r²SCAN+SOC predicts that CdIn4P4S (R3m) (remark: The undoped crystal's own electrons and holes change the coefficient by 10 μV/K or more up to 10¹⁸ per cm³ at 900 K, and the second set's often at heavier doping and lower temperature too. Those values hang on the gap, and on giving electrons and holes the same relaxation time. r2SCAN usually makes a gap too narrow. HSE06 gives these bands a gap of 1.28 eV) has a thermoelectric power of the undoped crystal at 600 K with density-of-states scattering of -770 μV K⁻¹ and a thermoelectric power of the undoped crystal at 900 K with density-of-states scattering of -510 μV K⁻¹.
r²SCAN+SOC gives orthorhombic In<sub>2</sub>Te<sub>2</sub>S (Imm2, No. 44) a thermoelectric power of the undoped crystal at 900 K with density-of-states scattering of -711 μV K⁻¹.
HSE06+SOC gives tetragonal CdBaAsF (P4/nmm, No. 129) a thermoelectric power of the undoped crystal at 900 K with density-of-states scattering of -765 μV K⁻¹.
r²SCAN+SOC predicts that Al2BiAs (I-42d) (remark: The undoped crystal's own electrons and holes change the coefficient by 10 μV/K or more up to 10¹⁸ per cm³ at 900 K, and the second set's often at heavier doping and lower temperature too. Those values hang on the gap, and on giving electrons and holes the same relaxation time. r2SCAN usually makes a gap too narrow. HSE06 gives these bands a gap of 1.08 eV) has a thermoelectric power of the undoped crystal at 600 K with density-of-states scattering of -570 μV K⁻¹ and a thermoelectric power of the undoped crystal at 900 K with density-of-states scattering of -323 μV K⁻¹.
r²SCAN+SOC predicts that tetragonal CdSb<sub>2</sub> (I4<sub>1</sub>22, No. 98) (remark: The undoped crystal's own electrons and holes change the coefficient by 10 μV/K or more up to 10¹⁸ per cm³ at 300 K, up to 10¹⁹ at 600 K and up to 10²⁰ at 900 K, and the second set's often at heavier doping and lower temperature too. Those values, of which some even have their sign reversed, hang on the gap, and on giving electrons and holes the same relaxation time. r2SCAN usually makes a gap too narrow. HSE06 gives these bands a gap of 0.34 eV) has a thermoelectric power of the undoped crystal at 300 K with density-of-states scattering of -188 μV K⁻¹, a thermoelectric power of the undoped crystal at 600 K with density-of-states scattering of -158 μV K⁻¹ and a thermoelectric power of the undoped crystal at 900 K with density-of-states scattering of -126 μV K⁻¹.
HSE06+SOC predicts that tetragonal GaLa<sub>5</sub>Se<sub>8</sub> (I-4, No. 82) has a thermoelectric power of the undoped crystal at 900 K with density-of-states scattering of -382 μV K⁻¹.
r²SCAN+SOC predicts that rhombohedral SbSiSe<sub>3</sub> (R-3, No. 148) (remark: The undoped crystal's own electrons and holes change the coefficient by 10 μV/K or more up to 10¹⁹ per cm³ at 900 K, and the second set's often at heavier doping and lower temperature too. Those values hang on the gap, and on giving electrons and holes the same relaxation time. r2SCAN usually makes a gap too narrow. HSE06 gives these bands a gap of 0.89 eV) has a thermoelectric power of the undoped crystal at 600 K with density-of-states scattering of -536 μV K⁻¹ and a thermoelectric power of the undoped crystal at 900 K with density-of-states scattering of -326 μV K⁻¹.
HSE06+SOC gives trigonal InAgP<sub>2</sub>Se<sub>6</sub> (P-31c, No. 163) a thermoelectric power of the undoped crystal at 900 K with density-of-states scattering of -758 μV K⁻¹.